{"compound": "bare TiN(100) versus amorphous SiO2 with 4.1 OH per nm²", "system": "initial uptake of MoOCl4 after the inhibitor (dimethylamino)trimethylsilane (100 Pa; a full layer wherever it stays), precursor at 10 Pa", "method": "transition-state theory on optB88-vdW//r2SCAN+rVV10 (no better than guessing on published processes)", "remark": "r2SCAN+rVV10 missed its lab check on sticking probabilities; first steps on ideal surfaces, not a film's selectivity; one patch of a glass that a learned potential made; the slab has a lower form; this approach missed its lab check on selectivity", "lg of the uptake rate on TiN(100) relative to that on SiO₂, at 250 °C": 17.4}